Calculated properties

Calculations on ordered Ta0.5Nb0.5P [Pc, no. 7] with LDA (remark: doubtful: it includes the strain energy of another functional's geometry) yield a formation enthalpy of -1.07 eV atom⁻¹. Calculations on MgZnHfO4 [Cm, no. 8] with HSE06 yield a formation enthalpy of -2.80 eV atom⁻¹. Calculations on ordered Sn0.25Si0.75O2 [P3m1, no. 156] with r2SCAN yield a formation enthalpy of -2.55 eV atom⁻¹. With HSE06, we obtain for LaZn2In [Pmma, no. 51] (remark: doubtful: it includes the strain energy of another functional's geometry) a formation enthalpy of -0.44 eV atom⁻¹. Calculations on La2Lu4IrTe2 [Amm2] with MACE-MPA-0 (machine-learned potential) yield a formation enthalpy of -0.79 eV atom⁻¹. Calculations on SnCdHg2S4 [I-4, no. 82] with PBEsol yield a formation enthalpy of -0.29 eV atom⁻¹. Calculations on K2Cd2F2Br3Cl [Pm] with SevenNet-0+D3(BJ) (machine-learned potential) yield a formation enthalpy of -1.82 eV atom⁻¹. Calculations on Ac4O4Br3Cl [I4mm] with LDA (remark: doubtful: it includes the strain energy of another functional's geometry) yield a formation enthalpy of -3.39 eV atom⁻¹. With r2SCAN, we obtain for ZrTi2Mn [P4/mmm] a formation enthalpy of -0.02 eV atom⁻¹. With r2SCAN, we obtain for Sn2BiSbS5 [Cm, no. 8] a formation enthalpy of -0.34 eV atom⁻¹. Calculations on YAu2Ga2 [I4/mmm, no. 139] with PBEsol yield a formation enthalpy of -0.63 eV atom⁻¹. Calculations on Ca3Ag2F8 [P2/m, no. 10] with PET-MAD-S 1.6 (machine-learned potential) yield a formation enthalpy of -3.20 eV atom⁻¹.